formula & symmetry & method & remark & result \\
\hline
orthorhombic TiAgInSn & Pmmm, #47 & r²SCAN & - & λ 0.357; electronic mean free path at T = 300 K 8.656 nm \\
trigonal NaCaYF$_{6}$ & P3, #143 & r²SCAN & doubtful & hole conductivity effective mass (directional harmonic mean) 4.409 m₀ \\